Compound  Symmetry  Theory  Result
tetragonal Cu2V3  I4/mmm, #139  r2SCAN  density 7.28 g/cm³; cohesive energy 4.36 eV/atom; states at Fermi level 0.626 per eV per atom
triclinic PO  P-1, #2  r2SCAN+rVV10  formation energy -1.5 eV/atom
monoclinic WTaFeMnPb2Sr2O12  Cc, #9  HSE06  mean altermagnetic splitting in HSE06 0.103 eV
tetragonal WTiN2  P4_1, #76  HSE06  bulk modulus in HSE06 374 GPa; shear modulus in HSE06 296 GPa; Young's modulus in HSE06 702 GPa